Crystal  Space group  Functional  Wavenumber of the most intense infrared band [cm-1]  Band strength A of the most intense IR absorption [km/mol]  IR intensity summed over all modes [km/mol]  Highest polar LO phonon frequency [cm-1]  measured
eitelite Na2Mg(CO3)2  -  r2SCAN meta-GGA  1450  4741  6577  1591  -
lead selenide (PbSe)  Cmcm, orthorhombic  r2SCAN+rVV10 and r2SCAN  19  445  987  171  PbSe (NaCl type, Fm-3m): zone-centre LO phonon 133 cm⁻¹ (300 K)
Ca4LuO(BO3)3  Cm, monoclinic  r2SCAN meta-GGA  1261  3146  13219  1370  -
calcium yttrium tungsten oxide (Ca2YWO6)  P21/c, monoclinic  r2SCAN+U and HSE06  559  1137  10781  740  -